[HSE06 (relaxed in HSE06)] Cl on O's site in amorphous InGaZnO4 of low density (5.53 g/cm³), Fermi level at the conduction band minimum, against ½Cl2 and ½O2 (remark: a learned potential made the glass; not checked against measurements; some of its traps are shallow in r2SCAN, and may ionise in a larger cell): standard deviation over sites of the formation energy (charge -1) = 0.65 eV